Computed values

Compound  Symmetry  System  Functional  Remark  Result
non-crystalline In-Zn oxide of metal composition In:Zn = 1:2  -  O atom (bonded to 1 In and 3 Zn; 3.49 Å from the defect) at interstitial H (charge +1; as a hydroxyl; nearest metals Zn at 2.3 Å, Zn at 2.5 Å, Zn at 2.5 Å, In at 2.6 Å and Zn at 2.7 Å)  r2SCAN  such values missed their lab check; a learned potential made the glass  electric quadrupole coupling constant C_Q of the O-17 nucleus -2.12 MHz; quadrupolar asymmetry parameter ηQ 0.68
Ir at a Σ = 19 (116)[11̄0] symmetric tilt GB in body-centred cubic Mo  -  one impurity atom per 0.61 nm²  r2SCAN  only its sign was checked against measurements  Rice-Wang strengthening energy per solute atom (positive = strengthening, negative = embrittling), solute in its most stable site on either fracture surface 0.27 eV; change in ideal work of separation per area, solute in its most stable free-surface site on either side 0.07 J/m^2
ordered Hf₀.₅Zr₀.₅O₂  Pc  substitutional S impurity at the O site, polar orthorhombic phase, Hf and Zr in alternate (001) planes, charge +3, spin 1/2, on the O site with 2 Hf and 1 Zr at a mean 2.11 Å, about C1 symmetry, nucleus: O with 1 S at 2.06 Å, 2 Hf at 2.21 to 2.35 Å and 2 Zr at 2.30 to 2.37 Å, 2.06 Å from the atom with the most spin  r2SCAN on HSE06 geometries  this charge is never the stable one  eQV_zz/h at the ¹⁷O nucleus -5.37 MHz; net spin within the atom's Voronoi cell 0.287 electrons
amorphous In-Ga-Zn oxide (In:Ga:Zn = 1:4:1)  -  O atom (neighbours Ga at 1.87 Å (which has 4 O), Ga at 2.04 Å (6 O), In at 2.08 Å (5 O)), defect-free, quenched sample 2, 1 eV broadening, energy scale calibrated to ZnO's measured peak  LAK with a full core hole on r2SCAN geometries  such values missed their lab check; a learned potential made the glass  O K-edge onset energy (σ = 0.25 Mb) 531.98 eV; intensity-weighted mean energy of the O K-edge absorption (528–548 eV) 538.48 eV; O K-edge XAS peak position (1st of 3 peaks) 535.3 eV; hν at the 2nd of 3 O K-edge absorption maxima 539.0 eV; energy of the 3rd of 3 peaks in the O K-edge XAS spectrum 543.8 eV
wurtzite gallium nitride  -  vacancy–Mn complex (Va(Ga)–Mn(Ga)), charge +2, spin 5/2, about Cs symmetry, nucleus: Ga with 4 N at 1.93 to 1.94 Å, 4.53 Å from the atom with the most spin, mean of 2 alike  r2SCAN on HSE06 geometries  a state with opposed spins is lower; the ground state is unsure; the isotropic part lacks core polarization; in a test radical the isotropic part was over 25% off the all-electron value  ⁶⁹Ga isotropic hyperfine coupling -22.3 MHz; ⁶⁹Ga anisotropic hyperfine parameter b (A∥ = a + 2b) -0.19 MHz
cuprite (cuprous oxide)  -  Pd interstitial  r2SCAN with HSE06 band edges  a lower state may be missing; spin-orbit coupling matters here, and is left out; less sure for a partly filled d or f shell  E(0/-1) - E_VBM 1.30 eV; E_CBM - E(0/-1) 0.73 eV
free-standing ZrO₂ slab (parent phase: tetragonal P42/nmc, orientation: (112), cation layers: 8)  -  indexed with a = 3.6 Å, b = 3.6 Å, c = 5.2 Å, 1 × (O → 2 Cl) per 37 Å² surface cell on each side  one-shot HSE06 on r2SCAN+rVV10 orbitals and geometries  not checked against measurements; the bare film is only metastable; it may have no barrier to the lower form; only metastable  ΔE per O → 2 Cl exchange vs. the bare slab (HCl in, H₂O out, negative if favorable) -2.541 eV; Δ(E_vac − E_VBM) relative to the bare film (bulk VBM, mean of the two faces) 2.07 eV
WO₃ in the amorphous state  -  reaction W-O + HF → W-F + H-O of one molecule with one W-O bond, typical site: r(W–O) = 1.69 Å, attacked W bonded to 6 O, leaving O bonded to 1 W  PBE0-D3(BJ) on r2SCAN+rVV10 geometries  the same calculation in r2SCAN+rVV10 missed its lab check on reaction energies; a learned potential made the glass; its cells are open ones, with large voids; the search is unsure in glasses with a metal; the attacked bond doesn't fully break  ΔrE relative to the infinitely separated molecule and glass, negative if exoergic 0.01 eV
interstitial B at the coincidence interface of tetragonal MoSi2(110) with β-Si3N4(0001)  -  energetically preferred interstitial site, solute coverage of one atom per 0.53 nm², surface unit cells matched 3:1, relative rotation 29.9°, 3.1% and 2.8% strain on Si₃N₄  r2SCAN  not checked against measurements; an idealized interface, with no sites tried inside the Si3N4  interstitial segregation energy with respect to bulk MoSi₂ (negative if segregation is exothermic) -2.95 eV
scandium trialuminide  Pm3̄m  palladium atoms randomly occupying aluminum lattice sites, 12.0 defects per 100 lattice sites, i.e. 16% of the Al sublattice  PBEsol  -  typical nearest-neighbour Pd–Pd separation 2.98 Å; typical interatomic distance from palladium to the closest scandium atom 2.86 Å; typical interatomic distance from palladium to the closest aluminum atom 2.73 Å; typical nearest-neighbour Sc–Sc separation 3.97 Å; typical interatomic distance from scandium to the closest aluminum atom 2.83 Å; typical nearest-neighbour Al–Al separation 2.80 Å
AlSb  F-43m  Sb on Al's site at the Al core of the 30° Shockley partial, Burgers vector 1/6⟨112⟩, line along ⟨110⟩, glide plane (111), core structure: glide set, with its core atoms paired along the line, one defect per 17.5 Å of line  HSE06 on r2SCAN geometries  the same calculation in r2SCAN missed its lab check in Si; includes the potential of a charged line, which depends on the cell  segregation energy to the dislocation for charge state +1, sign chosen so that positive means attraction 1.11 eV; segregation energy to the dislocation for charge state +2, sign chosen so that positive means attraction 1.45 eV
the aqueous cleavage of the Si-Si bond of SiH2-Si on an edge of a ten-atom cage cut from silicon and capped with H, as on a (100) face (a cluster model of silicon) by acid hydrolysis with H3O⁺  -  3 further explicit waters, etchant at 1 mol/L, direct path with no adduct  ωB97M-V/C-PCM//B3LYP-D4  this method missed its lab check; the change with temperature is unreliable; probably too high, as the hydronium must stay beside the bond  base-10 logarithm of the per-bond Eyring rate in s⁻¹ at 80 °C and an etchant concentration of 1 mol L⁻¹ -16.9; base-10 logarithm of the per-bond Eyring rate in s⁻¹ at 160 °C and an etchant concentration of 1 mol L⁻¹ -13.2
hydroxylated anatase TiO₂(001) surface (4.7 terminal OH/nm²)  -  surface O atom (bonded to Ti, and to Ti of the adsorbate; level with the adsorbate-free surface's top heavy atom; one of 2 alike) beside the adsorbed product of the step O-H* + O-TiBr3* → (O)2TiBr2* + HBr (earlier: TiBr4 binds at O-H and loses Br as HBr), at a coverage of 0.78/nm²  r2SCAN+rVV10  the real surface's full reconstruction is left out; the product may have lower forms  O–Ti bond length 1.83 Å; interatomic distance of the O-Ti bond (substrate to adsorbate) 1.76 Å
alpha-quartz GeO2  P3121  Al on Ge's site next to a vacancy of O, charge 0, spin 1/2, about C1 symmetry, nucleus: Ge with 4 O at 1.73 to 1.75 Å, 3.17 Å from the atom with the most spin  r2SCAN on HSE06 geometries  the isotropic part lacks core polarization  isotropic component of the germanium-73 hyperfine tensor -26.7 MHz; b(⁷³Ge) (hyperfine tensor with A∥ = a + 2b) -1.11 MHz
O vacancy with added H near the amorphous HfO₂/amorphous Al₂O₃ interface  -  depth in a-HfO₂ = 5.5 Å, relative to interface 1  HSE06  one site in one model; a lower structure may be missing; the passivant doesn't stay bonded at the defect; includes a wider rearrangement of the stack; an unsure charge correction; not checked against measurements  defect passivation energy, H₂ molecule reference, mid-gap Fermi level of amorphous HfO₂ (negative = energy released) -0.50 eV
2H-MoS2 (P63/mmc) with Se on 6.25% of the S sites (2.3×10²¹ cm⁻³)  -  bulk layered crystal, periodic array of neutral dopants, at the undoped r2SCAN+rVV10 lattice, no spin-orbit coupling  LAK on r2SCAN+rVV10 geometries  not checked against measurements  energy of the conduction valley at K relative to the band edge in the undoped host 0.039 eV; change on doping in the energy of the conduction valley at K relative to the band edge 0.059 eV
reaction IrCp(CO)2* + O* → Ir(CO)2* + cyclo[CH(O)CHCHCHCH]* on Ir(111) precovered with 7.4 O per nm²  -  periodic surface cell of 1.61 square nanometres  harmonic transition-state theory on optB88-vdW//rev-vdW-DF2  the same calculation in rev-vdW-DF2 missed its lab check on clean surfaces' barriers; the barrier may be far too high, as the path may not begin at the reactant's lowest pose; the barrier may be too low, as DFT didn't follow the whole path; a lower path may have been missed; DFT didn't follow the whole path; may be too fast, as any rise to the separated fragments isn't counted  log10 of the forward rate constant in s⁻¹ at 200 °C, per site at unit coverages -13.5; log10 of the forward rate constant in s⁻¹ at 300 °C, per site at unit coverages -8.8; log10 of the forward rate constant in s⁻¹ at 400 °C, per site at unit coverages -5.6
m-hafnium oxide  -  Ti–Ba complex (Ti(Hf)–Ba(Hf)), charge -3, spin 1/2, about C1 symmetry, nucleus: Ti with 6 O at 1.83 to 2.24 Å, part of the defect and with the most spin  r2SCAN on HSE06 geometries  -  net spin within the atom's Voronoi cell 0.884 electrons
an O vacancy with added S near the interface of amorphous ZrO2 on amorphous Al2O3  -  0.1 Å into the amorphous Al2O3 from interface 1  HISS  one site in one model; not checked against measurements  sulfur binding energy (positive when bound, relative to the free atom) for a charge-conserving reaction at q = +1 3.52 eV; sulfur binding energy (positive when bound, relative to the free atom) for a charge-conserving reaction at q = 0 5.29 eV; binding energy of S relative to a free S atom (positive if bound), Fermi level at the CBM of amorphous ZrO₂ 4.72 eV
a single Os adatom on Zn(0001)  -  -  r2SCAN+rVV10  -  shortest adatom–Zn bond length at the saddle point of the hop with the lowest activation energy 2.39 Å; perpendicular height at the transition state for the most favourable hop, referenced to the clean surface's highest atom 1.67 Å; Bader charge at the transition state for the most favourable hop -0.53 e; absolute Hirshfeld spin moment of the adatom at the saddle point of the easiest hop 1.75 Bohr magnetons
zinc-blende indium phosphide  F4̄3m  In-on-P antisite defect, charge +1, spin 3/2, about Td symmetry, nucleus: P with 4 In at 2.55 to 2.56 Å, 8.38 Å from the atom with the most spin, mean of 12 alike  DD-PBE0 on HSE06 geometries  -  net spin within the atom's Voronoi cell 0.016 electrons
Cu_2 supported on Si(100)(2×1)-Cl, two Cl per dimer (one on each dimer atom)  -  lowest-energy geometry found, no chemical reaction with the support  PBEsol  the same calculation in r2SCAN+rVV10 missed its lab check; an atom lies within the surface; includes the cost of raising sunken adatoms to the surface; rests on an intact structure that is metastable against reacting with the surface  binding energy per atom relative to isolated adatoms (positive = bound) 0.14 eV; single-atom removal energy, referenced to an isolated adatom on the surface 0.28 eV
initially bare tetragonal SrTiO3(001), TiO2-ended, after replacing 5.0 O per nm² by 2 F each  -  1.21 nm² cell  r2SCAN+rVV10  a rebuilt layer, which a real surface needn't reach; the slab may be too thin  E_vac(modified) − E_vac(unmodified), each relative to the potential deep in the slab 0.68 eV
amorphous In-Zn oxide (In:Zn = 2:1)  -  In atom (bonded to 5 O at 2.03 to 2.23 Å), defect-free, quenched sample 5  r2SCAN  such values missed their lab check, which had only other elements; a learned potential made the glass  ¹¹⁵In quadrupolar coupling constant C_Q -225 MHz; quadrupolar asymmetry parameter ηQ 0.33
a shorted capacitor of wurtzite Al0.67Sc0.33N (0001) between Pt(111) electrodes  -  8 cation planes thick, ordered alloy with zigzag chains of the rarer cation, fcc Pt strained to fit the film, abrupt single-domain model, with Al in place of the metal of the electrode's first plane at its top interface, polarized toward the top interface  PBEsol on r2SCAN+rVV10 geometries  the same calculation in HSE06 missed its lab check; an electrode reconstructed  φBn at the interface where P points from the electrode into the film 1.46 eV; electron Schottky barrier height with polarization pointing toward the interface 1.09 eV; hole SBH at the interface on the tail side of the polarization vector 1.25 eV; EF − EV at the interface that the polarisation points towards 1.62 eV
reaction HfCpCl3* + SiI3* → HfCpCl2* + SiClI3* on Si-terminated HfSi(210) (axes b < c < a)  -  -  harmonic transition-state theory on rev-vdW-DF2  this method missed its lab check on barriers; an adsorbate has partly split; the barrier may be too low, as DFT didn't follow the whole path  log10 of the forward rate constant in s⁻¹ at 200 °C, per site at unit coverages -5.8; log10 of the forward rate constant in s⁻¹ at 300 °C, per site at unit coverages -2.5; log10 of the forward rate constant in s⁻¹ at 400 °C, per site at unit coverages -0.1
amorphous 3:1:1 indium-gallium-zinc oxide  -  O atom (bonded to 1 In and 2 Ga at 1.88 to 2.15 Å), sample 6, generated by quenching, no defect introduced  HSE06 on r2SCAN geometries  such values missed their lab check; a learned potential made the glass; the sign means little, as η is near 1  electric quadrupole coupling constant C_Q of the O-17 nucleus 4.98 MHz
diamond (carbon)  -  Mn at a substitutional site, charge 0, spin 1/2, about D2d symmetry, nucleus: C with 4 C at 1.53 to 1.55 Å, 3.92 Å from the atom with the most spin, mean of 8 alike  r2SCAN on HSE06 geometries  -  net spin within the atom's Voronoi cell -0.002 electrons
gaseous Ir(acac)(C4H6)  -  name: (acetylacetonato)(butadiene)iridium  G0W0@ωB97X-D3(BJ)//ωB97X-D3(BJ)  not checked against measurements  BE of occupied level 25 (levels counted from the highest, degeneracies grouped) 23.9 eV; BE of occupied level 26 (levels counted from the highest, degeneracies grouped) 24.6 eV; BE of occupied level 27 (levels counted from the highest, degeneracies grouped) 25.7 eV; BE of occupied level 28 (levels counted from the highest, degeneracies grouped) 31.4 eV
Ru_3 supported on Ge(100)(2×1)-H, two H per dimer (one on each dimer atom)  -  lowest-energy structure found, surface reactions included  rev-vdW-DF2  the same calculation in r2SCAN+rVV10 missed its lab check; it reacts with the surface, and a lower structure may well be missing  binding energy per atom relative to isolated adatoms (positive = bound) 0.19 eV
amorphous In-Ga-Zn oxide (In:Ga:Zn = 2:3:1)  -  Ga atom (bonded to 4 O; to 5 O without the defect; 2.51 Å from the defect) at an O vacancy (charge 0; the missing O was bonded to 3 In and 1 Ga; nearest metals In at 1.7 Å, In at 2.3 Å, Ga at 2.5 Å, Ga at 2.8 Å and In at 2.8 Å)  r2SCAN  not checked against measurements; a learned potential made the glass; with the core hole its sign may differ  initial-state Ga 1s binding energy relative to the average for gallium in the defect-free film 0.20 eV; initial-state Ga 1s core-level shift (CLS) from the same atom's binding energy in the pristine structure 0.28 eV
the reaction cyclo[CH2CH2CH2CH2CH2]* → cyclo[CH2CH2CH2CH2CH]* + H* on Mo/Si-terminated tetragonal MoSi2(110)  -  -  rev-vdW-DF2  -  C-H separation at the saddle point for the dissociating bond 1.80 Å; imaginary frequency of the transition state (magnitude, rigid slab) 494 1/cm; net adsorbate charge at the transition state from Bader analysis -0.52 e; E_ZPE(TS) − E_ZPE(IS) -0.15 eV